| Crystal | Space group | Method | Energy of the trivalent state above the divalent one [eV per ion] | Shrinkage in volume from the divalent to the trivalent state [%] |
|---|---|---|---|---|
| YbCu2Ge2 | I4/mmm, tetragonal | r2SCAN+U | 0.24 | 4.3 |